Simulation summary

At the r2SCAN+D3(BJ)-ATM level, triclinic SbI₃Cl₅F₃ (P1) (remark: doubtful: the cell and its end members may not have kept one structure) shows a SbI₃Cl₈–SbI₃F₈ mixing energy (P1̄ endmembers as reference) of 31.25 meV atom⁻¹.